AgGeY (space group P$\bar{6}$2m, #189) ([11$\bar{2}$0] axis strained uniaxially by -3%) was studied in PET-OMat-S (machine-learned potential), where its volume equals 20.7 Å³ per atom. Al$_{2}$CTe (space group R3m, #160) was studied in GGA-PBE, where its volume equals 19.6 Å³ per atom.